Computed values

KTl2NbS4 (Pmn21) by r²SCAN+rVV10 -> d<sub>NN</sub>(Nb–S) 2.27 angstrom, d<sub>NN</sub>(Tl–S) 2.84 angstrom, d<sub>NN</sub>(K–S) 3.07 angstrom